DFT results

Formula  Symmetry  Case  Functional  Remark  Result
rhombohedral Al4C3  R-3m, no. 166  substitutional Bi on the Al site (site 1 of 2), 1 of 28 replaced  LDA  doubtful: it includes the strain energy of another functional's geometry  substitution energy 6.77 eV
Pb3S2Te  C2/c  (010) surface, 6.5 Å film  LDA  -  work function φ 4.68 eV
HfGe4SiN8  No. 160  V(Ge)^0 (4-fold site), 28-atom cell, from the pure elements  r²SCAN  doubtful: it includes the strain energy of another functional's geometry  formation energy 8.41 eV
Ru2CoNiGe4  Cm  -  PBEsol  -  average volume per atom 13.9 Å³ per atom